First-principles data

Within r²SCAN, hexagonal Ca<sub>6</sub>Pd<sub>2</sub>Si in P-62m, No. 189 is found to have a Ca–Pd nearest-neighbor distance of 2.94 Å and a Ca–Si nearest-neighbor distance of 3.09 Å. monoclinic Ag<sub>2</sub>Cl<sub>6</sub>Co in P2<sub>1</sub>/c, No. 14 was studied in r2SCAN+U, where its Co–Cl nearest-neighbor distance equals 2.38 Å and its Ag–Cl nearest-neighbor distance equals 2.45 Å. Within r2SCAN+rVV10, NiSBr in Pmmn is found to have a Ni–S nearest-neighbor distance of 2.24 Å and a Ni–Br nearest-neighbor distance of 2.39 Å. Within r²SCAN, Ca11Re4O24 in I41 is found to have a Re–O nearest-neighbor distance of 1.82 Å and a Ca–O nearest-neighbor distance of 2.22 Å. cubic MnSTe in F-43m, No. 216 was studied in r²SCAN, where its Mn–S nearest-neighbor distance equals 2.34 Å and its Mn–Te nearest-neighbor distance equals 2.73 Å. monoclinic BaGeMgSe<sub>4</sub> in P2<sub>1</sub>/m, No. 11 was studied in r2SCAN+rVV10, where its Ge–Se nearest-neighbor distance equals 2.33 Å, its Mg–Se nearest-neighbor distance equals 2.57 Å and its Ba–Se nearest-neighbor distance equals 3.21 Å. Within r²SCAN, tetragonal CoMgSi in P4/nmm, No. 129 is found to have a Co–Si nearest-neighbor distance of 2.28 Å and a Mg–Co nearest-neighbor distance of 2.75 Å. monoclinic AcGeRbSe<sub>4</sub> in P2<sub>1</sub>/m, No. 11 was studied in r2SCAN+rVV10, where its Ge–Se nearest-neighbor distance equals 2.32 Å, its Ac–Se nearest-neighbor distance equals 3.12 Å and its Rb–Se nearest-neighbor distance equals 3.51 Å. orthorhombic C<sub>4</sub>H<sub>2</sub>F<sub>2</sub>N<sub>2</sub>O<sub>3</sub> in P2<sub>1</sub>2<sub>1</sub>2<sub>1</sub>, No. 19 was studied in r2SCAN+rVV10, where its H–N nearest-neighbor distance equals 1.02 Å, its C–O nearest-neighbor distance equals 1.21 Å and its C–F nearest-neighbor distance equals 1.34 Å. Within r²SCAN, tetragonal MnPd<sub>5</sub>Si in P4/mmm, No. 123 is found to have a Pd–Si nearest-neighbor distance of 2.43 Å and a Mn–Pd nearest-neighbor distance of 2.78 Å. Within r²SCAN, Sc4Ta2In3C3 in C2/c is found to have a Ta–C nearest-neighbor distance of 2.13 Å, a Sc–C nearest-neighbor distance of 2.30 Å and a closest In–In contact distance of 3.05 Å. Within r²SCAN, rhombohedral Ag<sub>3</sub>IrSc<sub>4</sub> in R-3m, No. 166 is found to have a Sc–Ir nearest-neighbor distance of 2.76 Å and a Sc–Ag nearest-neighbor distance of 2.84 Å. Within r²SCAN, tetragonal C<sub>2</sub>K<sub>2</sub> in I4<sub>1</sub>/acd, No. 142 is found to have a closest C–C contact distance of 1.26 Å and a K–C nearest-neighbor distance of 3.01 Å. tetragonal B<sub>2</sub>HfRh<sub>5</sub>Sc<sub>2</sub> in P4/mbm, No. 127 was studied in r²SCAN, where its Rh–B nearest-neighbor distance equals 2.21 Å, its Hf–Rh nearest-neighbor distance equals 2.71 Å and its Sc–B nearest-neighbor distance equals 2.73 Å. Within r²SCAN, tetragonal AuBe<sub>3</sub>Ir<sub>2</sub> in P4/mmm, No. 123 is found to have an Ir–Be nearest-neighbor distance of 2.32 Å and an Au–Be nearest-neighbor distance of 2.64 Å. Within r2SCAN+rVV10, monoclinic Bi<sub>2</sub>Cs<sub>3</sub>TbTe<sub>6</sub> in C2/m, No. 12 is found to have a Tb–Te nearest-neighbor distance of 3.12 Å, a Bi–Te nearest-neighbor distance of 3.16 Å and a Cs–Te nearest-neighbor distance of 3.78 Å. Bi2InO4Br in P4/mmm was studied in r²SCAN, where its Bi–O nearest-neighbor distance equals 2.22 Å, its In–O nearest-neighbor distance equals 2.32 Å and its Bi–Br nearest-neighbor distance equals 3.47 Å. Within r²SCAN, tetragonal BeFe<sub>2</sub>Ti<sub>3</sub> in P4/mmm, No. 123 is found to have a Ti–Fe nearest-neighbor distance of 2.53 Å and a Ti–Be nearest-neighbor distance of 2.54 Å. Within r²SCAN, hexagonal AlHf<sub>6</sub>Sn<sub>2</sub> in P-62m, No. 189 is found to have a Hf–Al nearest-neighbor distance of 2.69 Å and a Hf–Sn nearest-neighbor distance of 2.93 Å. Within r²SCAN, Sr2MgZrS5 in Cmc21 is found to have a Mg–S nearest-neighbor distance of 2.37 Å, a Zr–S nearest-neighbor distance of 2.50 Å and a Sr–S nearest-neighbor distance of 2.92 Å. Within r2SCAN+U, monoclinic Cr<sub>2</sub>O<sub>12</sub>S<sub>3</sub> in P2<sub>1</sub>/c, No. 14 is found to have a S–O nearest-neighbor distance of 1.47 Å and a Cr–O nearest-neighbor distance of 1.95 Å. Rb3CaCu2F9 in C2 was studied in r2SCAN+U, where its Cu–F nearest-neighbor distance equals 1.89 Å, its Ca–F nearest-neighbor distance equals 2.18 Å and its Rb–F nearest-neighbor distance equals 2.81 Å. Within r2SCAN+rVV10, Y6BiAs4 in Cmcm is found to have an Y–As nearest-neighbor distance of 2.78 Å and an Y–Bi nearest-neighbor distance of 3.13 Å. rhombohedral AgCl<sub>6</sub>V in R-3, No. 148 was studied in r²SCAN, where its V–Cl nearest-neighbor distance equals 2.27 Å and its Ag–Cl nearest-neighbor distance equals 2.67 Å. Within r²SCAN, BaAu(HF2)F4 in P-1 is found to have a H–F nearest-neighbor distance of 1.14 Å, an Au–F nearest-neighbor distance of 1.93 Å and a Ba–F nearest-neighbor distance of 2.69 Å. Within r2SCAN+rVV10, Sr2La4Sb3N2 in I4/mmm is found to have a La–N nearest-neighbor distance of 2.51 Å, a Sr–N nearest-neighbor distance of 2.58 Å, a La–Sb nearest-neighbor distance of 3.35 Å and a Sr–Sb nearest-neighbor distance of 3.40 Å. cubic RuTcZr<sub>2</sub> in Fm-3m, No. 225 was studied in r²SCAN, where its Zr–Ru nearest-neighbor distance equals 2.83 Å and its Zr–Tc nearest-neighbor distance equals 2.83 Å. Within r²SCAN, tetragonal AlFe<sub>2</sub>Ni in P4/mmm, No. 123 is found to have a closest Fe–Fe contact distance of 2.48 Å and a Ni–Al nearest-neighbor distance of 2.48 Å. monoclinic Ir<sub>3</sub>Sr<sub>2</sub>Zn<sub>2</sub> in C2/m, No. 12 was studied in r²SCAN, where its closest Ir–Ir contact distance equals 2.44 Å, its Ir–Zn nearest-neighbor distance equals 2.66 Å and its Sr–Ir nearest-neighbor distance equals 3.09 Å. Within r2SCAN+rVV10, orthorhombic AlSr<sub>2</sub>Te<sub>5</sub>Y in Cmc2<sub>1</sub>, No. 36 is found to have an Al–Te nearest-neighbor distance of 2.56 Å, an Y–Te nearest-neighbor distance of 3.00 Å and a Sr–Te nearest-neighbor distance of 3.31 Å. monoclinic HfSc<sub>2</sub> in Cm, No. 8 was studied in r²SCAN, where its Sc–Hf nearest-neighbor distance equals 2.87 Å, its closest Sc–Sc contact distance equals 3.05 Å and its closest Hf–Hf contact distance equals 3.15 Å. MgPd2Zn5 in Pbam was studied in r²SCAN, where its closest Zn–Zn contact distance equals 2.65 Å, its Pd–Zn nearest-neighbor distance equals 2.69 Å and its Mg–Pd nearest-neighbor distance equals 2.71 Å.